Computed values

Cu1 In1 O3 Sr2 Te1 (P4/nmm)
functional: evGW0@r2SCAN
calculated E$_g$^dir: 1.070 eV